formula & system & method & remark & result \\
\hline
SiMe2(NMe2)2 adsorbed on α-cristobalite SiO2(101) with 2.4 OSiMe3 and 2.4 OH per nm² & coverage 0.61 per nm², intact & RPBE-D3//r2SCAN+rVV10 & not checked against measurements; one of several forms of this termination & adsorption energy (negative if bound) -0.55 eV \\
amorphous In-Ga-Zn oxide (In:Ga:Zn = 5:1:3) & Zn atom (bonded to 5 O at 1.98 to 2.08 Å), defect-free, quenched sample 4 & DFT (r2SCAN) & such values missed their lab check; a learned potential made the glass & QCC C_Q for Zn-67 21.7 MHz; electric field gradient asymmetry parameter 0.53 \\
clean Si(001)-2×1 with a lateral cell of four dimers & reaction SiH4(g) → SiH3* + H* (dissociative adsorption) at the two atoms of one dimer (bare Si and bare Si), 1.18 nm² supercell & rev-vdW-DF2//r2SCAN+rVV10 & r2SCAN+rVV10 missed its lab check on barriers & E$_a$ (relative to the adsorbed state) 0.29 eV; energy of the transition state above the separated reactants -0.07 eV; energy barrier of the reverse step 1.93 eV \\
NiCp2 adsorbed on Ni/Si-terminated NiSi(111) precovered with 1.3 (Cp) per nm² & 1.54 nm² cell & optB88-vdW//rev-vdW-DF2 & the same calculation in rev-vdW-DF2 missed its lab check on clean surfaces & adsorption energy E$_{ads}$ (negative = bound) -1.57 eV; adsorption energy relative to that on the clean surface (positive = destabilized) 0.34 eV \\